{"formula": "wolframite-type ScNbO₄", "case": "uniaxial strain ε = +1% along [001]", "xc": "HISS", "atomic volume [A^3/atom]": 11.5}
{"formula": "LaTiC", "sg": "Pmmn", "xc": "PET-OMat-S (machine-learned potential)", "formation energy per atom [eV atom⁻¹]": -0.44}
{"formula": "GaSc₃InN₅", "sg": "Imm2", "xc": "PET-OMAD-S (machine-learned potential)", "remark": "without LO-TO splitting", "highest-frequency Γ mode without LO–TO splitting [cm-1]": 639}
{"formula": "In3Al3N2As4", "sg": "P3m1", "xc": "HSE", "calculated energy gap [eV]": 0.00}